Computed values

Task: estimate the HSE06 result for Ba3TaNbCrO9 [P3m1] (remark: doubtful: it includes the strain energy of another functional's geometry).
Answer: ΔHf -2.91 eV per atom

Q: What does HSE06 give for F-site O in rhodium trifluoride (RhF3) [Fd-3m] (8.33% O doping)?
A: The lattice parameter a is 10.27 Å, the average distance from the dopant site to its 2 nearest neighbors is 1.861 Å and the ΔV_atom/V_atom is -0.805 %.

Q: What does r2SCAN give for neutral antisite P on the Co sublattice in MnCoP6 [C2/m] (supercell of 32 atoms)?
A: The average DOS within approximately ±0.4 eV of the Fermi level is 0.232 states/eV per atom, the spin polarisation near the Fermi level is -88.33 %, the net spin magnetic moment per cell is 5.969 Bohr magnetons and the maximum local spin moment is 2.060 Bohr magnetons.

Task: estimate the BLYP result for neutral antisite Y on the Sn sublattice (site 2 of 2) in Y8Sn5Bi [I-4] (28-atom cell, chemical potentials of the pure elements) (remark: doubtful: it includes the strain energy of another functional's geometry).
Answer: formation energy 3.66 eV